Computed values

According to DFT-LDA, PbCdSe2 (R-3m, rhombohedral) has a volume of 24.3 Å³ per atom.